r2SCAN molecular dynamics gives one impact of a neutral 25 eV N atom on bare monoclinic HfO2(-111) (incident along the normal, on a line that passes 0.80 Å from O 1.2 Å below the top and 1.59 Å from Hf 1.2 Å below the top, slab at 0 K) (remark: not checked against measurements; one trajectory, not a mean) a relaxed N depth below the highest host atom (negative above), for the N that stays of 0.2 Å, a number of the slab's bonds left broken between the atoms that remain, after relaxing of 1 and a number of bonds formed in the slab between the remaining atoms after relaxation of 0.00.